[r²SCAN] tetragonal FeRh3Ga4 (No. 123): mean Bader basin volume (Fe) = 12.3 Å³, mean Bader basin volume (Rh) = 16.2 Å³, mean Bader basin volume (Ga) = 11.4 Å³
[r²SCAN] tetragonal ZrNbIr6 (No. 123): mean Bader basin volume (Zr) = 10.9 Å³, mean Bader basin volume (Nb) = 11.0 Å³, mean Bader basin volume (Ir) = 16.5 Å³
[r²SCAN] cubic Ni6Ga2H (No. 225): mean Bader basin volume (Ni) = 10.9 Å³, mean Bader basin volume (Ga) = 11.1 Å³, mean Bader basin volume (H) = 2.7 Å³
[r²SCAN] MgIrGa4 (C2/m): mean Bader basin volume (Mg) = 6.0 Å³, mean Bader basin volume (Ir) = 23.9 Å³, mean Bader basin volume (Ga) = 18.0 Å³
[r2SCAN+rVV10] NbSe5 (Cmcm): mean Bader basin volume (Nb) = 12.9 Å³, mean Bader basin volume (Se) = 27.0 Å³
[r2SCAN+rVV10] BaSn2As2 (R-3m): mean Bader basin volume (Ba) = 27.7 Å³, mean Bader basin volume (Sn) = 26.6 Å³, mean Bader basin volume (As) = 32.6 Å³
[r²SCAN] digenite (Cu9S5): mean Bader basin volume (Cu) = 12.3 Å³, mean Bader basin volume (S) = 19.0 Å³
[r²SCAN] tetragonal Ca2LaSn (No. 123): mean Bader basin volume (Ca) = 18.2 Å³, mean Bader basin volume (La) = 35.3 Å³, mean Bader basin volume (Sn) = 54.8 Å³